Calculated properties

Calculations on the (100) surface of MgCuZn (#74) with DFT-r2SCAN yield a surface energy of 1.4 J/m².
Calculations on the (110) surface of Sc4Pd3Cu (#123) with DFT-r2SCAN yield a surface energy of 1.3 J/m².
With DFT-r2SCAN, we obtain for the (02-21) surface of InGaTe (#156) a surface energy of 0.3 J/m².
Calculations on the (210) surface of TiNb2N (P4/nmm) with DFT-r2SCAN yield a surface energy of 2.0 J/m².
With r2SCAN+rVV10, we obtain for the (010) surface of CuMg2AlSe4 (#31) a surface energy of 0.6 J/m².
Calculations on the (112) surface of tetragonal Fe2B (I4/mcm) with RPBE yield a surface energy of 2.4 J/m².
Calculations on the (021) surface of Hg3TeS2 (Cc) with r2SCAN+rVV10 yield a surface energy of 0.4 J/m².
With r2SCAN+rVV10, we obtain for the (131) surface of Hf4GeC2 (#63) a surface energy of 2.4 J/m².
With DFT-r2SCAN, we obtain for the (20-1) surface of La4AgO7 (#12) a surface energy of 0.8 J/m².
Calculations on the (1-10) surface of Ag18MnN6Se5O18 (#1) with DFT-r2SCAN yield a surface energy of 0.5 J/m².
Calculations on the (221) surface of VCrIr2 (P4/mmm) with DFT-r2SCAN yield a surface energy of 2.7 J/m².
With r2SCAN+rVV10, we obtain for the (041) surface of PaZr2 (#63) a surface energy of 2.0 J/m².
With DFT-r2SCAN, we obtain for the (10-10) surface of TiMoN2 (P-6m2) a surface energy of 2.5 J/m².
With DFT-r2SCAN, we obtain for the (0001) surface of Fe4AlGe (#156) a surface energy of 1.5 J/m².
With DFT-r2SCAN, we obtain for the (11-23) surface of LiNbO3-type MgSnO3 (remark: may be polar) a surface energy of 2.0 J/m².
With r2SCAN+rVV10, we obtain for the (110) surface of SnPOF7 (#61) a surface energy of 0.2 J/m².
With DFT-r2SCAN, we obtain for the (01-15) surface of GdPt5Sb (R-3) a surface energy of 1.4 J/m².
With DFT-r2SCAN, we obtain for the (120) surface of Zr5TaSi4 (#83) a surface energy of 2.3 J/m².
Calculations on the (131) surface of Cu2Au (#63) with DFT-r2SCAN yield a surface energy of 1.2 J/m².
With DFT-r2SCAN, we obtain for the (011) surface of ordered In0.5Al0.5O (#61) (another cut) a surface energy of 0.7 J/m².
Calculations on the (10-11) surface of HfReSi (#189) with DFT-r2SCAN yield a surface energy of 3.0 J/m².
With DFT-r2SCAN, we obtain for the (201) surface of Sr2(O2)F2 (#12) a surface energy of 0.6 J/m².
With DFT-r2SCAN, we obtain for the (010) surface of Mg7MnTa16O48 (Fmmm) a surface energy of 1.2 J/m².
With DFT-r2SCAN, we obtain for the (210) surface of ZrAuZn2 (Fm-3m) a surface energy of 1.3 J/m².
Calculations on the (311) surface of half-Heusler ZrPdSn with r2SCAN+rVV10 (remark: may be polar) yield a surface energy of 2.1 J/m².
Calculations on the (0001) surface of Ni15BeSi24 (#156) (no spin) with DFT-r2SCAN yield a surface energy of 1.8 J/m².
Calculations on the (111) surface of half-Heusler LiZnP with DFT-r2SCAN (remark: may be polar) yield a surface energy of 0.7 J/m².
With r2SCAN+rVV10, we obtain for the (121) surface of LiScSiO4 (#62) a surface energy of 1.4 J/m².
Calculations on the (10-12) surface of SrBi2O6 (#162) with DFT-r2SCAN yield a surface energy of 1.0 J/m².
Calculations on the (100) surface of CeRhGe3 (I4mm) with DFT-r2SCAN yield a surface energy of 1.0 J/m².
With DFT-r2SCAN, we obtain for the (110) surface of Fe13Si3 (#221) a surface energy of 2.2 J/m².
With DFT-r2SCAN, we obtain for the (010) surface of Ti3NbC4 (Cmmm) a surface energy of 1.7 J/m².